Simulation summary

According to r²SCAN, Cu2K3F9 (R-3c) has an incompressibility of 30 GPa.
At the an optimally tuned hybrid (PBE-based, with a spin-orbit correction) level, barium oxide (Amm2) shows a computed optimally tuned hybrid-functional separation between the lowest direct gap and the fundamental gap of 0.24 eV.
At the r2SCAN+rVV10 level, Hg2IF (P-42_1m) shows a magnetic moment of 0.00 μB/atom.
At the r²SCAN level, AgCrGe2 (Pmm2) shows a ΔEf of 0.05 eV per atom.